Relaxed structures from a DFT study of an extra Ar atom in amorphous WN

They can include metastable forms, forms that only their symmetry keeps from distorting, and reference structures, such as a clean host or a free molecule. Many lattices were held, and may come from another functional. Learned potentials proposed many of the starting structures, and made any amorphous part.

A cell of the glass with one added Ar atom (1 Ar, 56 N and 56 W atoms), relaxed in r2SCAN:
113
Lattice="10.7631 -0.1921 -0.2054 -0.1986 11.3074 0.1342 -0.212 0.1463 10.7137" pbc="T T T"
W 7.891 -0.024 -0.041
W 0.298 10.512 0.186
W 2.825 0.026 0.328
W 8.721 8.024 0.374
N 9.794 0.26 0.633
W 6.336 7.023 0.582
N 6.861 9.303 0.637
N 2.502 6.144 0.726
N 7.768 1.796 0.931
W 5.168 4.337 0.873
W 3.059 2.663 1.052
N 8.849 4.211 1.182
W 0.72 6.983 1.233
N 10.546 8.769 1.3
W 0.474 1.784 1.38
N 3.496 9.768 1.537
W 3.515 7.7 1.608
W 5.994 0.983 1.682
N 1.521 3.781 1.679
N 6.642 5.456 1.879
N 3.959 0.945 2.037
W 7.33 3.46 2.113
N 1.246 11.249 2.058
W 10.545 4.459 2.165
N 10.028 6.419 2.457
W 7.098 9.862 2.497
W 8.655 0.79 2.553
W 2.892 5.085 2.58
W 1.619 9.235 2.556
N 10.326 2.347 2.84
W 5.239 6.364 3.128
W 4.442 10.14 3.223
W 7.88 6.556 3.256
W 9.742 8.381 3.274
W 4.461 2.609 3.354
N 8.945 10.213 3.398
N 4.444 8.099 3.504
W 2.549 0.608 3.626
N 7.676 2.243 3.75
N 4.554 4.575 3.709
W 1.539 3.095 3.758
N 0.837 8.157 4.254
N 2.72 9.724 4.346
N 6.245 9.937 4.338
W 9.374 3.264 4.448
W 6.434 0.698 4.464
W 0.254 6.086 4.489
N 4.412 1.005 4.616
W 2.76 7.489 4.599
W 6.526 3.914 4.663
N 6.572 6.06 4.714
N 9.046 7.141 4.848
N 0.717 11.309 4.816
W 7.917 8.947 4.984
W 3.195 4.671 5.214
W 9.627 11 5.154
N 10.117 1.678 5.529
N 10.127 4.664 5.698
N 1.698 3.429 5.835
W 1.162 9.524 5.795
N 1.91 6.103 5.892
W 1.416 1.469 6.05
N 7.879 3.366 6.001
N 5.025 4.25 6.11
N 7.79 0.288 6.224
W 4.487 2.316 6.24
N 4.281 7.378 6.172
Ar 4.718 10.313 6.396
W 5.722 5.979 6.605
W 9.625 6.414 6.685
N 7.768 8.846 6.916
N 0.021 8.281 6.991
W 6.971 1.927 7.091
W 0.983 4.878 7.136
N 2.973 1.159 7.206
W 9.487 0.952 7.333
N 2.358 9.577 7.262
N 7.684 5.956 7.408
W 8.797 3.886 7.662
W 3.787 8.319 7.665
W 9.73 9.518 7.822
N 10.279 2.739 7.917
N 5.429 2.717 8.135
W 7.093 10.426 8.098
N 4.53 5.43 8.318
N 10.396 5.183 8.447
N 5.628 8.957 8.514
W 1.475 10.901 8.526
N 1.986 3.873 8.622
N 2.364 7.295 8.58
W 7.356 7.709 8.554
W 4.346 0.964 8.656
N 10.545 0.008 8.776
N 7.92 0.924 8.758
W 0.374 7.328 8.812
W 6.399 5.337 9.084
W 0.957 2.193 9.275
W 4.002 3.74 9.31
N 7.834 3.819 9.403
N 0.498 9.282 9.42
N 8.333 9.418 9.412
N 3.222 10.501 9.497
W 3.688 6.538 9.728
N 3.039 1.925 9.918
W 6.392 2.598 10.072
W 5.104 10.019 10.069
N 7.774 6.447 10.232
W 1.282 4.809 10.304
W 9.344 4.998 10.282
N 10.007 7.038 10.287
N 5.597 0.685 10.39
N -0.201 3.256 10.577
N 4.396 8.145 10.698

A cell of the glass after its guest was taken out (56 N and 56 W atoms), relaxed in r2SCAN:
112
Lattice="10.7631 -0.1921 -0.2054 -0.1986 11.3074 0.1342 -0.212 0.1463 10.7137" pbc="T T T"
W 7.928 -0.108 -0.02
N 4.579 8.009 0.012
W 0.336 10.566 0.177
W 2.941 0 0.419
W 8.767 8.097 0.406
W 6.331 7.082 0.604
N 9.786 0.263 0.673
N 2.498 6.147 0.715
N 6.863 9.278 0.681
N 7.657 1.718 0.95
W 5.145 4.412 0.903
W 3.015 2.7 1.012
N 8.822 4.199 1.177
W 0.724 6.988 1.226
N 10.563 8.803 1.297
W 0.455 1.837 1.374
W 5.968 0.78 1.671
N 1.482 3.764 1.745
W 3.5 7.734 1.651
N 3.494 9.802 1.761
N 3.925 1.079 1.944
N 6.669 5.458 1.86
N 1.231 11.285 2.041
W 7.288 3.414 2.084
W 10.514 4.462 2.174
W 2.892 5.083 2.542
N 10.04 6.416 2.454
W 1.604 9.241 2.532
W 8.631 0.74 2.594
W 7.015 9.798 2.563
N 10.287 2.376 2.845
W 5.243 6.334 3.134
W 9.717 8.336 3.242
W 4.449 2.535 3.338
W 7.873 6.5 3.276
N 8.878 10.139 3.417
N 4.425 8.057 3.535
W 2.495 0.601 3.592
W 4.51 10.104 3.62
N 7.662 2.234 3.748
N 4.554 4.523 3.681
W 1.537 3.059 3.759
N 0.812 8.202 4.272
N 2.643 9.749 4.334
W 6.467 0.651 4.516
W 9.327 3.308 4.451
W 0.227 6.126 4.526
N 4.417 0.772 4.561
W 6.499 3.879 4.635
W 2.741 7.496 4.616
N 6.238 9.865 4.582
N 6.56 6.041 4.732
N 0.636 11.295 4.775
N 9.074 7.105 4.859
W 7.958 8.901 4.994
W 9.549 11.075 5.118
W 3.188 4.638 5.187
N 10.078 1.732 5.511
N 10.098 4.684 5.721
N 1.708 3.385 5.837
W 1.183 9.597 5.838
N 1.902 6.063 5.867
N 7.828 3.39 6.021
W 1.34 1.411 6.072
N 4.975 4.148 6.094
N 4.297 7.283 6.101
N 7.788 0.363 6.222
W 4.463 2.153 6.151
W 5.707 5.882 6.597
W 9.661 6.448 6.72
N 7.944 8.938 6.946
N 0.08 8.34 6.995
N 3.028 1.118 7.192
W 6.929 1.945 7.151
W 0.974 4.838 7.15
N 2.568 9.749 7.171
W 9.497 1.008 7.328
N 7.674 6.009 7.424
W 3.798 8.364 7.5
W 8.738 3.925 7.675
N 10.274 2.812 7.903
W 9.803 9.572 7.86
N 5.285 2.668 8.1
N 5.58 9.094 8.076
W 7.13 10.485 8.068
N 4.539 5.42 8.334
N 10.405 5.216 8.466
N 2.436 7.353 8.526
W 7.284 7.817 8.535
W 1.567 10.945 8.502
W 4.449 0.823 8.6
N 2.013 3.844 8.58
N 7.933 0.975 8.797
W 0.438 7.361 8.814
N -0.136 0.256 8.957
W 6.412 5.363 9.093
W 0.952 2.221 9.27
W 4.016 3.744 9.364
N 7.817 3.841 9.439
N 0.571 9.323 9.428
N 8.362 9.433 9.416
N 3.26 10.489 9.61
W 3.701 6.557 9.708
N 3.077 1.869 9.912
W 5.189 9.86 9.918
W 6.385 2.544 10.023
W 1.292 4.897 10.19
N 7.741 6.559 10.209
W 9.338 5.033 10.3
N 10.015 7.077 10.268
N 5.626 0.557 10.358
N -0.216 3.312 10.569

A cell of the glass with one added Ar atom (1 Ar, 56 N and 56 W atoms), relaxed in r2SCAN:
113
Lattice="10.7631 -0.1921 -0.2054 -0.1986 11.3074 0.1342 -0.212 0.1463 10.7137" pbc="T T T"
W 7.725 11.15 0.138
W 0.309 10.513 0.25
W 2.874 0.037 0.434
W 8.726 8.108 0.423
N 9.776 0.252 0.64
N 2.314 6.028 0.63
W 6.292 7.098 0.616
N 6.832 9.258 0.659
N 7.718 1.759 0.919
W 5.11 4.442 0.882
W 2.933 2.728 0.977
N 8.745 4.245 1.158
W 0.355 1.864 1.288
W 0.568 6.933 1.28
W 3.31 7.596 1.418
N 10.492 8.734 1.399
N 3.413 9.66 1.625
W 6.018 0.922 1.655
N 1.413 3.781 1.762
N 3.943 1.164 1.881
N 6.601 5.525 1.93
W 7.226 3.478 2.078
W 10.426 4.451 2.189
N 1.209 11.155 2.184
N 9.912 6.397 2.519
W 8.667 0.834 2.595
W 2.811 5.1 2.558
W 1.554 9.08 2.619
W 7.165 9.513 2.585
N 10.227 2.385 2.797
W 5.094 6.619 3.101
N 5.584 10.747 3.093
W 4.46 2.699 3.269
W 4.315 9.267 3.281
N 8.967 10.282 3.271
W 2.53 0.803 3.448
W 7.794 6.481 3.368
W 9.662 8.32 3.439
N 4.495 4.684 3.641
N 7.651 2.322 3.741
W 1.489 3.059 3.735
N 7.664 8.39 4.115
N 0.829 7.974 4.253
W 6.356 0.868 4.444
N 2.797 9.314 4.398
N 4.338 1.026 4.524
W 9.335 3.189 4.5
W 0.245 5.928 4.538
W 6.496 3.978 4.634
W 2.743 7.212 4.688
N 6.455 6.111 4.768
N 9.282 6.836 4.839
W 10.132 10.987 4.766
W 3.231 4.563 5.25
N 1.492 11.286 5.193
W 8.033 10.021 5.298
N 10.176 1.597 5.454
Ar 5.259 9.67 5.54
N 1.668 3.41 5.803
N 10.044 4.575 5.809
W 1.241 9.36 5.779
N 7.77 3.332 6.018
N 1.914 5.969 6.01
N 5.035 4.187 6.098
N 7.61 0.37 6.205
W 1.465 1.497 6.216
W 4.444 2.208 6.19
N 4.233 7.352 6.254
W 5.626 5.998 6.626
W 9.579 6.396 6.735
N -0.005 8.281 7.021
N 7.869 8.976 6.988
W 9.48 0.873 7.21
N 3.059 1.071 7.24
W 6.922 1.924 7.235
W 0.928 4.796 7.18
N 2.419 9.612 7.231
N 7.624 6.019 7.425
W 8.758 3.795 7.651
W 3.894 8.451 7.73
N 10.214 2.625 7.928
W 9.765 9.543 7.888
N 4.988 10.247 7.941
W 7.031 10.47 8.148
N 5.274 2.61 8.187
N 4.508 5.358 8.309
N 1.955 3.749 8.548
N 10.321 5.124 8.474
W 4.513 0.695 8.569
N 2.375 7.443 8.581
W 7.306 7.789 8.567
W 1.542 10.86 8.583
N 7.978 0.886 8.773
W 0.387 7.31 8.823
N -0.158 0.206 8.98
W 6.378 5.369 9.094
W 0.937 2.106 9.329
W 3.939 3.726 9.37
N 7.769 3.847 9.395
N 8.361 9.418 9.445
N 0.515 9.271 9.477
W 3.629 6.508 9.637
N 3.206 10.485 9.695
N 3.027 1.854 9.9
W 5.16 9.76 9.93
W 6.368 2.589 10.043
W 1.195 4.84 10.108
N 9.988 7.076 10.249
W 9.259 5.065 10.286
N 7.71 6.537 10.265
N 5.642 0.546 10.353
N 10.47 3.102 10.362
N 4.341 8.08 10.651

A cell of the glass with one added Ar atom (1 Ar, 56 N and 56 W atoms), relaxed in r2SCAN:
113
Lattice="10.777 0.154 -0.0332 0.161 11.4438 -0.1716 -0.0337 -0.1687 10.7485" pbc="T T T"
W 5.665 0.577 0.129
N 3.735 0.305 0.168
N 3.081 3.075 0.314
W 6.207 4.596 0.262
N 7.85 1.136 0.469
N 0.766 1.227 0.48
N 5.703 2.582 0.6
W 0.743 6.284 0.601
W 4.57 6.922 0.654
N 9.829 7.678 0.684
W 2.318 11.265 0.726
W 7.905 10.572 0.925
N 9.213 3.006 1.134
W 9.694 0.979 1.341
N 0.984 4.373 1.457
W 8.135 6.819 1.46
N 2.2 9.341 1.571
N 9.932 10.376 1.636
N 5.856 10.841 1.624
N 7.357 8.677 1.655
N 6.211 6.045 1.798
W 1.765 2.452 1.874
W 7.31 2.462 1.948
W 4.289 3.526 1.864
N 3.675 5.549 2.115
W 0.316 8.464 2.136
N 9.309 5.47 2.236
W 5.477 8.972 2.383
W 2.8 7.531 2.474
N 2.388 0.597 2.735
W 10.357 3.823 2.731
N 0.933 6.65 2.758
N 10.78 1.804 2.966
N 5.32 2.334 3.165
W 2.006 4.836 3.245
W 7.476 5.143 3.214
W 6.459 0.406 3.418
W 2.335 10.227 3.425
N 8.222 3.3 3.607
W 4.93 6.117 3.623
W 9.383 10.416 3.57
N 4.407 10.117 3.718
N 0.565 9.423 3.929
W 10.213 6.108 4.036
W 8.002 8.054 4.007
N 5.937 7.894 4.146
N 7.514 10.029 4.104
W 9.118 1.517 4.229
W 1.375 1.847 4.586
W 3.97 3.539 4.642
N 5.795 4.577 4.662
N 8.205 6.121 4.731
W 3.967 8.354 4.679
W 6.624 2.658 4.833
N 1.174 5.577 4.977
N 2.021 11.329 5.09
N 5.763 0.95 5.32
W 3.983 0.01 5.368
N 3.238 1.89 5.417
W 10.415 8.571 5.393
W 7.569 11.343 5.673
N 10.452 1.813 5.774
W 0.202 3.935 5.821
N 4.612 6.537 5.85
N 2.392 7.855 5.971
W 2.744 5.774 6.13
W 10.204 11.179 6.156
W 2.26 9.806 6.402
W 8.972 6.061 6.522
W 6.231 7.77 6.532
N 6.65 9.75 6.641
W 5.304 4.564 6.709
N 6.788 3.112 6.784
N 9.293 4.151 6.805
W 8.687 2.21 6.902
N 6.918 5.85 7.029
W 2.65 2.832 7.126
W 8.546 9.158 7.14
N 1.568 4.439 7.304
N 10.011 7.599 7.297
W 4.964 10.566 7.325
N 1.006 10.878 7.452
W 3.873 7.731 7.649
N 7.337 0.81 7.676
N 3.443 9.686 7.992
N 4.424 3.132 8.073
N 4.086 5.651 8.112
W 0.302 9.063 8.184
N 1.783 1.59 8.434
N 7.277 7.963 8.391
N 9.689 1.399 8.478
W 6.308 2.293 8.483
N 1.851 7.733 8.6
N 5.04 0.674 8.828
W 1.637 5.826 8.759
W 5.997 6.279 8.881
W 8.621 11.223 9.054
W 9.072 7.377 9.234
W 0.42 0.246 9.357
W 3.434 1.772 9.447
N 10.659 6.086 9.424
Ar 0.075 3.393 9.645
N 7.288 3.585 9.624
N 4.776 7.773 9.58
W 3.906 4.314 9.732
N 6.863 10.331 9.849
W 8.7 2.33 9.988
N 1.226 9.928 10.006
N 7.522 6.312 10.278
N 2.712 5.934 10.443
W 6.614 8.325 10.41
W 10.098 9.352 10.49
W 2.129 8.06 10.612

A cell of the glass after its guest was taken out (56 N and 56 W atoms), relaxed in r2SCAN:
112
Lattice="10.777 0.154 -0.0332 0.161 11.4438 -0.1716 -0.0337 -0.1687 10.7485" pbc="T T T"
N 3.75 0.31 0.121
W 5.683 0.589 0.127
W 6.185 4.618 0.257
N 3.081 3.007 0.356
N 7.939 1.157 0.468
W 0.624 6.03 0.546
N 0.637 1.232 0.552
N 5.743 2.582 0.581
W 4.568 6.965 0.646
N 9.842 7.628 0.611
W 2.266 11.283 0.585
W 7.908 10.557 0.942
N 9.299 3.027 1.223
W 8.148 6.784 1.434
N 0.975 4.26 1.457
N 2.14 9.375 1.52
W 9.655 0.939 1.573
N 9.941 10.315 1.583
N 5.84 10.829 1.611
N 7.37 8.66 1.694
W 4.31 3.505 1.845
N 6.188 6.058 1.789
W 1.758 2.396 1.955
W 7.318 2.471 1.962
N 3.695 5.545 2.09
W 0.295 8.42 2.058
N 9.352 5.459 2.228
W 2.785 7.559 2.423
W 5.469 8.973 2.375
N 2.401 0.458 2.597
N 0.97 6.634 2.718
W 10.363 3.799 2.816
N 0.09 1.629 3.116
N 5.363 2.315 3.15
W 2.015 4.831 3.22
W 7.479 5.13 3.169
W 6.484 0.399 3.402
W 2.325 10.162 3.398
W 4.921 6.116 3.609
W 9.414 10.419 3.564
N 8.245 3.303 3.655
N 4.403 10.1 3.728
W 8.015 8.065 3.901
N 0.529 9.408 3.887
W 10.238 6.136 4.015
N 5.95 7.877 4.145
N 7.536 10.036 4.104
W 9.144 1.531 4.285
W 3.981 3.534 4.625
W 1.432 1.912 4.713
N 5.807 4.585 4.653
N 8.21 6.155 4.673
W 3.964 8.322 4.665
W 6.634 2.656 4.85
N 1.192 5.577 4.944
N 2.052 11.328 5.052
N 5.796 0.927 5.316
W 4.008 0.002 5.373
W 10.403 8.546 5.394
N 3.304 1.893 5.469
W 7.591 11.312 5.674
N 10.45 1.812 5.832
W 0.135 3.967 5.823
N 4.616 6.541 5.859
W 2.79 5.736 6.05
N 2.397 7.846 5.98
W 10.2 11.173 6.195
W 2.27 9.793 6.385
W 8.956 6.062 6.482
W 6.228 7.762 6.475
N 6.687 9.739 6.646
W 5.313 4.546 6.715
N 6.775 3.055 6.795
N 9.237 4.152 6.778
W 8.714 2.158 7.036
N 6.888 5.853 7.013
W 2.652 2.979 7.094
W 8.582 9.079 7.185
N 1.49 4.542 7.267
N 10.076 7.52 7.297
W 4.977 10.558 7.33
N 1.019 10.866 7.456
N 7.309 0.792 7.685
W 3.893 7.723 7.657
N 3.45 9.67 7.985
N 4.411 3.099 8.117
N 4.107 5.649 8.125
W 0.333 9.013 8.159
N 1.755 1.704 8.317
N 7.273 7.934 8.393
W 6.297 2.321 8.52
N 1.845 7.643 8.583
N 9.898 1.931 8.712
N 4.999 0.673 8.834
W 1.48 5.761 8.85
W 6.002 6.272 8.864
W 9.063 7.278 9.193
W 8.376 0.226 9.302
W 0.553 0.45 9.271
W 3.355 1.726 9.464
N 10.465 5.697 9.483
N 7.313 3.665 9.593
N 4.821 7.789 9.564
W 3.846 4.325 9.75
N 6.938 10.406 9.835
N 1.14 9.948 9.94
W 8.772 2.637 10.128
N 7.477 6.312 10.279
W 6.689 8.365 10.38
W 10.001 9.33 10.384
N 2.64 5.94 10.495
W 1.966 8.033 10.61

A cell of the glass after its guest was taken out (56 N and 56 W atoms), relaxed in r2SCAN:
112
Lattice="10.777 0.154 -0.0332 0.161 11.4438 -0.1716 -0.0337 -0.1687 10.7485" pbc="T T T"
N 3.744 0.277 0.037
W 5.671 0.577 0.096
W 6.336 4.569 0.249
N 3.114 3.014 0.381
N 8.03 1.047 0.467
N 0.755 1.171 0.523
N 5.808 2.55 0.524
W 0.548 5.971 0.65
N 9.812 7.584 0.555
W 2.309 11.21 0.584
W 4.549 6.95 0.677
W 7.854 10.535 0.953
N 9.389 3.043 1.063
W 8.114 6.723 1.363
W 9.766 0.914 1.522
N 0.991 4.184 1.498
N 2.085 9.358 1.53
N 9.92 10.331 1.501
N 5.822 10.848 1.637
N 7.352 8.604 1.72
W 4.375 3.516 1.826
N 6.166 6.031 1.769
W 7.398 2.401 1.858
W 1.864 2.376 2.009
W 0.24 8.42 2.039
N 3.691 5.527 2.102
N 9.419 5.486 2.174
W 2.778 7.594 2.427
W 5.449 8.974 2.376
N 2.446 0.404 2.55
N 0.999 6.64 2.706
W 10.341 3.791 2.824
N 0.123 1.64 3.089
N 5.443 2.312 3.125
W 7.476 5.115 3.11
W 2.019 4.811 3.231
W 6.526 0.397 3.429
W 2.303 10.151 3.41
N 8.251 3.286 3.537
W 9.369 10.474 3.541
W 4.913 6.101 3.607
W 8.003 8.073 3.843
N 4.396 10.111 3.753
N 0.479 9.421 3.868
W 10.249 6.153 3.991
N 5.949 7.867 4.125
N 7.533 10.059 4.173
W 9.166 1.547 4.273
W 4.002 3.47 4.536
N 5.824 4.56 4.614
N 8.202 6.164 4.588
W 3.963 8.317 4.665
W 1.435 1.986 4.764
W 6.68 2.643 4.855
N 1.19 5.607 4.948
N 2.043 11.354 5.039
N 5.811 0.926 5.348
W 3.996 0.024 5.387
W 10.361 8.591 5.386
N 3.296 1.93 5.568
W 0.135 4.033 5.832
N 4.606 6.552 5.82
W 7.631 11.345 5.774
N 10.428 1.831 5.873
N 2.395 7.856 6.004
W 2.776 5.776 6.065
W 10.205 11.193 6.201
W 8.92 6.148 6.418
W 6.235 7.81 6.416
W 2.263 9.809 6.399
W 5.3 4.557 6.661
N 6.707 9.78 6.728
N 6.745 3.1 6.792
N 9.226 4.236 6.78
N 6.864 5.89 6.928
W 8.716 2.258 6.961
W 2.505 2.906 7.205
N 1.468 4.585 7.285
N 10.064 7.51 7.304
W 8.571 9.096 7.345
W 4.956 10.564 7.337
N 0.999 10.869 7.496
W 3.893 7.714 7.664
N 7.393 0.98 7.807
N 3.445 9.651 8.01
N 4.323 3.135 8.052
N 4.113 5.65 8.087
W 0.381 8.952 8.154
N 7.244 7.898 8.416
N 1.69 1.692 8.489
W 6.189 2.458 8.533
N 1.853 7.546 8.595
N 5.026 0.719 8.783
W 6.021 6.23 8.751
N 9.721 2.022 8.961
W 1.403 5.684 8.992
W 9.025 7.165 9.208
W 0.306 0.29 9.325
W 8.396 0.182 9.389
W 3.404 1.782 9.464
N 7.515 3.572 9.558
N 10.309 5.228 9.596
N 4.836 7.728 9.586
W 3.816 4.325 9.72
N 6.899 10.381 9.832
N 1.138 9.906 9.932
W 9.308 3.52 10.022
N 7.369 6.236 10.25
W 9.92 9.303 10.301
W 6.695 8.364 10.372
N 2.58 5.936 10.579
W 1.874 8.02 10.614

A cell of the glass with one added Ar atom (1 Ar, 56 N and 56 W atoms), relaxed in r2SCAN:
113
Lattice="10.777 0.154 -0.0332 0.161 11.4438 -0.1716 -0.0337 -0.1687 10.7485" pbc="T T T"
W 8.917 4.46 0.029
N 3.757 0.231 0.111
W 5.673 0.576 0.132
W 6.209 4.577 0.213
N 7.937 1.121 0.269
N 3.052 3.01 0.313
N 0.788 1.124 0.475
N 5.75 2.569 0.473
W 0.641 6.121 0.651
W 4.66 7.129 0.723
N 9.803 7.651 0.736
W 2.345 11.145 0.675
W 7.91 10.612 0.983
W 9.696 0.937 1.246
N 9.356 2.976 1.151
W 8.101 6.673 1.388
N 0.984 4.245 1.483
N 2.21 9.225 1.48
N 5.841 10.813 1.619
N 9.958 10.411 1.674
W 7.338 2.357 1.814
W 4.326 3.5 1.809
N 6.179 5.947 1.82
N 7.419 8.648 1.767
W 1.762 2.366 1.871
N 3.635 5.521 1.961
W 0.331 8.472 2.143
N 9.373 5.432 2.28
W 5.518 8.942 2.387
W 2.825 7.491 2.465
N 2.394 0.499 2.676
N 0.924 6.602 2.679
W 10.388 3.752 2.839
N 10.777 1.706 2.985
N 5.384 2.308 3.101
W 2.053 4.819 3.215
W 7.504 5.081 3.211
W 6.498 0.385 3.428
W 2.339 10.156 3.402
N 8.238 3.237 3.505
W 4.915 6.005 3.487
W 9.375 10.424 3.628
N 4.429 10.056 3.759
N 0.543 9.471 3.946
W 8.026 8.055 3.981
W 10.276 6.113 4.06
N 5.968 7.756 4.182
N 7.503 10.047 4.204
W 9.135 1.543 4.268
W 1.434 1.866 4.584
W 4 3.55 4.587
N 5.838 4.599 4.641
W 3.962 8.236 4.649
N 8.254 6.116 4.675
W 6.65 2.651 4.818
N 1.24 5.557 4.971
N 2.096 11.301 5.071
N 5.782 0.942 5.327
W 4.007 -0.016 5.372
N 3.289 1.902 5.379
W 10.412 8.6 5.432
N 10.518 1.897 5.755
W 7.579 11.359 5.779
W 0.193 3.978 5.902
N 4.538 6.614 5.977
N 2.372 7.836 5.952
W 2.711 5.77 6.211
W 10.246 11.307 6.289
W 6.225 7.818 6.363
W 2.271 9.752 6.38
W 9 6.127 6.495
N 6.749 3.165 6.749
W 5.299 4.626 6.673
N 6.669 9.774 6.741
W 8.682 2.291 6.847
N 9.235 4.179 6.774
N 6.885 5.951 6.948
W 2.66 2.876 7.094
N 10.082 7.553 7.331
W 8.54 9.121 7.268
N 1.562 4.472 7.445
W 4.969 10.607 7.364
N 1.089 10.795 7.499
W 3.874 7.732 7.739
N 7.356 0.993 7.787
N 3.456 9.701 7.996
N 4.401 3.182 8.117
N 9.727 1.171 8.17
N 4.158 5.661 8.174
W 0.28 9.057 8.246
N 1.847 1.54 8.337
W 6.322 2.52 8.522
W 0.864 6.053 8.516
N 1.857 7.747 8.542
N 7.289 7.954 8.451
N 5.104 0.749 8.836
W 6.021 6.296 8.77
W 8.697 11.329 9.014
W 0.438 0.261 9.323
W 9.031 7.292 9.295
W 3.437 1.746 9.424
Ar 0.169 3.056 9.553
N 7.63 3.517 9.608
N 4.861 7.827 9.629
W 3.794 4.305 9.734
N 10.116 5.586 9.736
N 6.906 10.379 9.87
N 1.141 9.9 10.032
N 2.17 5.611 10.056
N 7.332 6.308 10.261
W 6.712 8.43 10.405
W 2.063 7.822 10.541
W 10.025 9.308 10.539

A cell of the glass after its guest was taken out (56 N and 56 W atoms), relaxed in r2SCAN:
112
Lattice="10.777 0.154 -0.0332 0.161 11.4438 -0.1716 -0.0337 -0.1687 10.7485" pbc="T T T"
N 3.769 0.247 0.095
W 5.672 0.571 0.118
W 6.22 4.558 0.202
N 7.952 1.092 0.313
N 3.06 3.005 0.34
N 0.75 1.228 0.474
N 5.769 2.559 0.475
W 0.676 6.048 0.634
W 2.316 11.19 0.613
W 4.673 7.126 0.712
N 9.831 7.55 0.687
W 7.918 10.565 0.965
N 9.397 2.97 1.144
W 9.707 0.922 1.286
W 8.125 6.553 1.328
N 1.004 4.219 1.507
N 2.197 9.257 1.47
N 5.857 10.789 1.595
N 9.956 10.385 1.654
W 7.335 2.341 1.835
W 4.336 3.496 1.8
N 6.189 5.916 1.813
N 7.445 8.577 1.765
W 1.781 2.347 1.916
N 3.651 5.529 1.957
W 0.313 8.44 2.154
N 9.391 5.418 2.342
W 2.822 7.505 2.448
W 5.526 8.924 2.37
N 2.405 0.427 2.602
N 0.939 6.585 2.657
W 10.409 3.756 2.866
N 0.042 1.56 3.058
N 5.381 2.299 3.103
W 2.055 4.818 3.229
W 7.513 5.08 3.232
W 6.492 0.348 3.413
W 2.33 10.126 3.395
N 8.241 3.23 3.514
W 4.906 6.016 3.489
W 9.392 10.446 3.632
N 4.451 10.086 3.749
W 8.036 8.066 3.889
N 0.533 9.474 3.932
W 10.276 6.152 4.069
N 5.976 7.759 4.154
N 7.527 10.058 4.221
W 9.159 1.535 4.276
W 4.011 3.513 4.539
N 5.84 4.582 4.614
W 3.972 8.259 4.646
W 1.448 1.945 4.669
N 8.254 6.181 4.654
W 6.654 2.624 4.806
N 1.24 5.588 4.979
N 2.078 11.324 5.041
N 5.81 0.894 5.313
W 3.99 -0.004 5.368
N 3.303 1.922 5.444
W 10.419 8.648 5.452
N 10.483 1.953 5.791
W 7.632 11.357 5.821
W 0.145 4.036 5.926
N 4.535 6.618 5.945
N 2.385 7.874 5.961
W 2.694 5.81 6.24
W 6.225 7.841 6.32
W 10.265 11.384 6.334
W 2.259 9.793 6.381
W 8.999 6.177 6.494
W 5.28 4.629 6.636
N 6.703 3.147 6.741
N 9.166 4.218 6.741
N 6.673 9.765 6.762
W 8.657 2.331 6.898
N 6.86 5.972 6.89
W 2.544 2.883 7.147
N 10.109 7.583 7.326
W 8.548 9.129 7.29
W 4.966 10.62 7.348
N 1.523 4.514 7.455
N 1.118 10.848 7.546
W 3.893 7.742 7.724
N 7.339 1.004 7.804
N 3.47 9.715 7.992
N 4.319 3.176 8.097
N 4.156 5.668 8.154
N 9.72 1.32 8.284
W 0.279 9.085 8.263
N 1.674 1.717 8.436
W 6.231 2.511 8.508
W 0.843 6.093 8.524
N 7.378 7.909 8.472
N 1.88 7.783 8.571
W 6.04 6.286 8.715
N 5.056 0.763 8.82
W 8.677 11.35 9.024
W 0.411 0.349 9.339
W 9.077 7.113 9.297
W 3.375 1.744 9.453
N 7.614 3.447 9.572
N 4.91 7.819 9.612
W 3.797 4.311 9.731
N 10.253 5.285 9.724
N 6.9 10.369 9.854
N 2.209 5.639 10.074
N 1.073 9.922 10.053
N 7.3 6.256 10.234
W 6.755 8.41 10.404
W 9.993 9.24 10.525
W 8.945 4.154 10.646
W 2.04 7.843 10.563
